{"formula": "Hf3AlCN", "sg": "P-3m1", "case": "neutral missing Hf atom (next to 6 N), 48-atom simulation cell, with respect to the elemental phases", "xc": "DFT-r2SCAN", "E_form [eV]": 2.31}